First-principles data

According to r2SCAN+rVV10, Pnnm NiSb2(110) on I-42d ZnGeAs2(110) (remark: this method failed a lab check: work of separation) has an interface separation energy of 1.16 J/m^2.
According to r2SCAN+rVV10, an Au(001) coating on SrHfO3(001) (remark: this method failed a lab check: a work of adhesion's change between two substrates) has a work of interfacial separation per unit area of 1.13 J/m^2, an effective work of adhesion min(W_sep, 2γ_metal) of 1.13 J/m^2 and a Young's contact angle of 101 degrees.
At the r2SCAN+rVV10 level, HfO2(110) [Pca2_1] grown on Si2CN4(100) [Aea2] shows an interface separation energy of 2.20 J/m^2, a minimum interfacial distance of 1.63 Å and an interface dipole Δ of -1.09 eV.
At the r2SCAN+rVV10 level, NdOCl(001) [P4/nmm] grown on Cu2CdGeSe4(001) [I-42m] shows an interface separation energy of 0.459 J/m^2, a minimum interfacial distance of 2.68 Å and an interface dipole Δ of 0.201 eV.
According to r2SCAN+rVV10, Nb(100) [Im-3m] grown on InGaN2(010) [Pmc2_1] [wurtzite (10-10)] (remark: this method failed a lab check: work of separation) has an interface separation energy of 3.51 J/m^2.
According to r2SCAN+rVV10, CaCN2(01-12) [R-3m] grown on La4O4Se3(110) [Amm2] has an interface separation energy of 0.887 J/m^2, a minimum interfacial distance of 2.35 Å and an interface dipole Δ of 0.160 eV.
According to r2SCAN+rVV10, K2O(110) [Fm-3m] grown on CuInSe2(101) [I-42d] has an interface separation energy of 0.978 J/m^2, a minimum interfacial distance of 2.04 Å and an interface dipole Δ of -2.65 eV.
At the r2SCAN+rVV10 level, BaO(100) [Fm-3m] grown on CdSe(100) [F-43m] shows an interface separation energy of 0.745 J/m^2, a minimum interfacial distance of 2.18 Å and an interface dipole Δ of -2.49 eV.
At the r2SCAN+rVV10 level, Al(111) [Fm-3m] grown on TiAl(101) [P4/mmm] shows an interface separation energy of 3.23 J/m^2, a minimum interfacial distance of 2.78 Å and a contact potential across the interface of -0.257 eV.
According to r2SCAN+rVV10, Dy2O3(110) [Ia-3] grown on Te(10-10) [P3_121] has an interface separation energy of 0.518 J/m^2, a minimum interfacial distance of 2.10 Å and an interface dipole Δ of -1.23 eV.
According to r2SCAN+rVV10, Ta(110) [Im-3m] grown on GaN(11-20) [P6_3mc], fit 2 (remark: this method failed a lab check: work of separation) has an interface separation energy of 3.14 J/m^2.
At the r2SCAN+rVV10 level, P-3m1 CaMg2N2(10-11) on I-42d CdSiAs2(110) shows an interface separation energy of 0.957 J/m^2, a minimum interfacial distance of 1.73 Å and an interface dipole Δ of -2.42 eV.
At the r2SCAN+rVV10 level, I41/amd GdVO4(100) on P-3m1 Mg3Nb6O11(10-10) shows an interface separation energy of 1.62 J/m^2, a minimum interfacial distance of 1.97 Å and an interface dipole Δ of 0.579 eV.
At the r2SCAN+rVV10 level, Pm-3m BaMoO3(100) on F-43m AlSb(100) (remark: this method failed a lab check: work of separation) shows an interface separation energy of 1.17 J/m^2.
According to r2SCAN+rVV10, Sr3V2O8(0001) [R-3m] grown on SrTiO3(100) [Pm-3m], fit 2 has an interface separation energy of 1.10 J/m^2, a minimum interfacial distance of 1.99 Å and an interface dipole Δ of -2.52 eV.
At the r2SCAN+rVV10 level, V2MoO8(010) [Cmm2] grown on InSe(0001) [P6_3/mmc] shows an interface separation energy of 0.311 J/m^2, a minimum interfacial distance of 3.24 Å and an interface dipole Δ of 0.501 eV.